Ni<sub>2</sub>AgIn<sub>2</sub> (P-3m1, #164) was studied in r²SCAN+rVV10, where its D(E) averaged from about 0.2 eV below to about 0.2 eV above E<sub>F</sub> equals 0.502 states/eV per atom.